We ran r²SCAN+rVV10 on non-polar orthorhombic (Pbcn) HfO2 with Zr on 75% of the cation sites, with the dopants filling adjacent cation planes in turn, normal to the polar phase's a axis (stress-free, Zr24Hf8O64 cell) and found that its mean Bader charge on Zr atoms is 2.70 e, its mean Bader charge on Hf atoms is 2.74 e and its mean Bader charge on O atoms is -1.36 e.
When an O atom (neighbours Ga at 1.87 Å (which has 4 O), In at 2.20 Å (5 O), In at 2.26 Å (3 O), In at 2.43 Å (6 O); 3.08 Å from the defect) at an O vacancy (charge 0; the missing O was bonded to 2 In and 1 Zn; nearest metals In at 1.3 Å, In at 2.2 Å, Zn at 2.8 Å, Ga at 3.2 Å and In at 3.5 Å) in a-InGaZnO (In:Ga:Zn = 3:1:1) (broadening = 1 eV, energy calibrated to expt. ZnO peak) is calculated with LAK with a full core hole on r²SCAN geometries (remark: such values missed their lab check; a learned potential made the glass; includes a lasting rearrangement of the glass), the O K-edge absorption onset at a cross section of 0.25 Mb is 531.87 eV, the centroid energy of the O K-edge absorption spectrum between 528 and 548 eV is 537.97 eV, the X-ray absorption peak energy Ep (O K edge, 1st of 2 peaks) is 534.0 eV and the absorption peak position E_peak at the O K edge (peak 2 of 2) is 542.5 eV.
When Ti(NH2)I2(a) → Ti(NH2)I(a) + I(a) on TiN(100)-N/Ti is calculated with r²SCAN+rVV10//rev-vdW-DF2 (remark: this method puts whole depositions too far uphill), the reaction energy at infinite separation of the adsorbed species is 0.52 eV.
When an unsupported 6-cation-layer HfO2 (010) slab cleaved from the monoclinic P21/c phase (O → NH substitution, 2 per 26 Å² on each side) is calculated with r²SCAN+rVV10 (remark: not checked against measurements), the cation interlayer distance d_1,2, counted from the surface and averaged over the two sides of the slab is 2.259 angstrom, the cation interlayer distance d_2,3, counted from the surface and averaged over the two sides of the slab is 2.634 angstrom and the cation interlayer distance d_3,4, counted from the surface and averaged over the two sides of the slab is 2.576 angstrom.
When the reaction Si-O + H2O → Si-OH + H-O of one molecule with one Si-O bond in amorphous SiO2 network (a single 1.65 Å bond, picked for its low product energy, between the attacked Si (bound to 4 O) and the leaving O (bound to 2 Si, bond angle 157°)) is calculated with PBE0-D3(BJ) on r²SCAN+rVV10 geometries (remark: a learned potential made the glass), the calculated zone-centre energy gap of the cell prior to the molecule's arrival is 8.25 eV, the calculated Γ-point band gap of the supercell in the pre-reaction complex is 7.95 eV, the calculated electronic gap of the cell at k = 0 in the transition state (TS) is 7.90 eV and the calculated Eg(Γ) of the product cell is 8.13 eV.
We ran scalar-relativistic MP2 on an isolated system of one neutral chlorine atom and one neutral zirconium atom (pair energy minus the sum of the isolated-atom energies, lowest state found) (remark: not checked against measurements) and found that its interaction energy at a separation of 0.35 Å is 3410.6 eV, its interaction energy at a separation of 0.4 Å is 2445.1 eV, its interaction energy at a separation of 0.45 Å is 1739.5 eV, its interaction energy at a separation of 0.5 Å is 1266.6 eV, its interaction energy at a separation of 0.6 Å is 728.9 eV and its interaction energy at a separation of 0.7 Å is 455.1 eV.
We ran B2GP-PLYP-D3(BJ)//ωB97X-D3(BJ) on the gas-phase ion-pair formation e⁻ + AlMe2(NCO) → AlMe2⁺ + NCO⁻ + e⁻ (remark: not checked against measurements) and found that its minimum energy thermochemically required for the reaction at 0 K is 8.07 eV.
We ran HISS on oxygen vacancy in amorphous indium–gallium–zinc oxide (In:Ga:Zn atomic ratio 1:1:4) (EF = E_CBM, μ = ½E(O2)) (remark: a learned potential made the glass; not checked against measurements) and found that its std. dev. of formation energy over sites, q = +2 is 0.69 eV.
When an O atom (bonded to 2 Si at 1.66 to 1.69 Å with an angle of 137°; 1.7 Å from the defect's centre; 1.3 Å into the Si from the interface) at a Si dangling bond (backed by two O and one Si) (charge +1; at the interface) in a stack of SiO2/Si(001) (model 2) is calculated with r²SCAN ΔSCF on HSE06 geometries (remark: atoms' shifts narrowly missed their lab check; one small model of the interface; the defect has rebonded away from its first site; includes this model's interface dipole), the core-level shift (CLS) of O 1s from its mean binding energy inside the pristine (defect-free) amorphous SiO2 is -0.92 eV.
When an In atom (bonded to 6 O; 3.81 Å from the defect) at an O vacancy holding one H (charge +1; as H on metal; the missing O was bonded to 4 In; nearest metals In at 2.2 Å, In at 2.3 Å, In at 2.5 Å, In at 2.5 Å and Ga at 3.5 Å) in amorphous InGaZnO4 of low density (5.53 g/cm³) is calculated with r²SCAN (remark: such values missed their lab check, which had only other elements; a learned potential made the glass), the ¹¹⁵In C_Q is 140 MHz and the EFG tensor asymmetry is 0.48.
We ran GGA-PBEsol on the step along [010] on the Al-terminated (100) surface of ruthenium monoaluminide (RuAl) (Pm-3m) (vicinal (501), terrace width = 14.9 Å, step height = 1 layer, unreconstructed, minimum-energy edge termination (PBEsol, midpoint μ), CN_min = 6 (Al), Al excess vs bulk + terraces = 0.5 atoms/period, site: Al with CN = 6, r_cut = 3.09 Å) and found that its outward displacement from the bulk position normal to the vicinal surface is -0.17 angstrom and its mean bond-length relaxation (d − d_bulk)/d_bulk is -1.9 %.
We ran PBEsol ΔSCF on r²SCAN+rVV10 geometries on a surface Al atom (bonded to 9 Al, and to O of the adsorbate; 0.3 Å above the adsorbate-free surface's top heavy atom) beside intact adsorbed MeOH on bare Al(111) (coverage 0.91 per nm²) (remark: its lab check passed, but had no case like this) and found that its BE(Al 2p3/2) relative to the Fermi edge with single-line experimental calibration is 73.17 eV and its aluminum 2p3/2 core-electron binding energy shift (ΔCEBE) from the same level in the substrate is 0.52 eV.
When the gas-phase reaction Hf(CH3O)3Cp + Si(OH)2(OSiH3)2 → Hf(OSi(OH)(OSiH3)2)(CH3O)3 + CpH (second reactant: a molecular model of a geminal silanol; surface modeled: silica) is calculated with r²SCAN-D4//ωB97X-D3(BJ) (remark: not checked against measurements), the enthalpy change from reactants to products at 298 K is -21.0 kJ mol⁻¹.
We ran r²SCAN on V_O near the a-Al2O3/a-InGaZnO4 interface (0.7 Å into the amorphous InGaZnO4 from interface 2, total charge +1, reaction: H in the O vacancy → the vacancy + H on a nearby anion) (remark: one path at one site in one model; may include a change elsewhere in the stack; not checked against measurements) and found that its activation barrier in the forward direction is 1.86 eV, its Ea,rev is 0.81 eV and its EFS − EIS is 1.05 eV.
We ran scalar-relativistic r²SCAN on an isolated pair of neutral O and Xe atoms (lowest electronic state found, spin-unrestricted) and found that its expectation value of the total spin-squared operator S² at r = 0.2 Å is 2.00, its expectation value of the total spin-squared operator S² at r = 0.25 Å is 2.00, its expectation value of the total spin-squared operator S² at r = 0.3 Å is 0.00, its expectation value of the total spin-squared operator S² at r = 0.35 Å is 0.00, its expectation value of the total spin-squared operator S² at r = 0.4 Å is 0.00 and its expectation value of the total spin-squared operator S² at r = 0.45 Å is 0.00.
We ran HSE06-D3(BJ)//r²SCAN+rVV10 on the reaction hexyne → C6H10* (in which its C bonds to the surface's O; hexyne = 3-hexyne) on hydroxylated m-ZrO2(-111) with 4.5 × 10¹⁴ bridging OH/cm² (1.33 nm² periodic slab model) (remark: not checked against measurements) and found that its ΔE_rxn (separated reactants → adsorbed products) is -0.81 eV.
When acetone adsorbed on Ir(111), with a quarter layer of O in fcc hollows (2×2) (molecular adsorption, coverage 0.98 nm⁻²) is calculated with r²SCAN+rVV10, the adsorbate net charge from Bader analysis is 0.10 e and the change in work function on adsorption (ΔΦ) is -1.55 eV.
When germanium replacing nitrogen in β-trisilicon tetranitride (charge -2, spin 1/2, on the N site with 3 Si at a mean 1.74 Å, about Cs symmetry, nucleus: Si with 4 N at 1.72 to 1.74 Å, 4.54 Å from the atom with the most spin) is calculated with r²SCAN on HSE06 geometries (remark: this charge is never the stable one; the isotropic part lacks core polarization), the ²⁹Si isotropic hyperfine coupling constant is -66.9 MHz and the anisotropic part b of the silicon-29 hyperfine interaction (where A∥ = a + 2b) is -3.74 MHz.
We ran PBEsol ΔSCF on r²SCAN geometries on In on Si's site next to interstitial Li in diamond cubic Si (Fd-3m) (charge 0, atom: Si with 3 Si at 2.32 to 2.33 Å and 1 In at 2.46 Å, 2.5 Å from the defect) (remark: such values missed their lab check; one k-point can split like atoms by about 0.3 eV; the frozen core may make Si's shifts 10 to 20% too large) and found that its Si 2p core-level shift relative to the perfect crystal is -0.39 eV.
When the reaction cyclo[CH(CH3)CH2CH2CH2CH2]* → cyclo[C(CH3)CH2CH2CH2CH2]* + H* on Pt(111) is calculated with r²SCAN+rVV10//rev-vdW-DF2 (remark: not checked against measurements), the reaction energy at infinite separation of the adsorbed species is -0.23 eV.
We ran transition-state theory on r²SCAN+rVV10 on the reaction C2F3O2* → C2F3O* + O* at a full inhibitor layer of CF3COOH (bound by CF3COOH → C2O2F3* + ½ H2; 6.1 per nm²) on bare (111) face of copper (1.48 nm² periodic slab model) (remark: this method missed its lab check on layers' densities and losses; other bonds change too) and found that its log10(A/s⁻¹) for the forward reaction at 250 °C is 13.2 and its log10 of the forward rate coefficient in s⁻¹ at 250 °C is -8.4.
We ran DD-PBE0 on oxygen vacancy in amorphous indium–gallium–zinc oxide (In:Ga:Zn atomic ratio 10:1:1) (Δμ = 0 relative to ½O2, EF = CBM, sample 1 with 177 atoms) (remark: a learned potential made the glass; not checked against measurements) and found that its sum of the lowest formation energy and the long-range migration barrier, charge +2 is 3.42 eV.
When boron at an interstitial site in silicon carbodiimide nitride (Si2CN4) (Aea2) is calculated with r²SCAN with HSE06 band edges (remark: a lower state may be missing; a further charge may be stable), the most positive stable charge state is 3 e.
We ran harmonic transition-state theory on rev-vdW-DF2 on the elementary step Co(PF3)* → Co* + PF3* on the Al/Co-terminated CoAl(110) slab (remark: this method missed its lab check on barriers; the program warned about an electronic state; the saddle has no imaginary mode on a rigid slab; an earlier saddle may be higher; the saddle is mainly another motion than the bond's breaking) and found that its lg(k_rev/s⁻¹) at 300 °C, site-normalised, unit coverages is 6.5.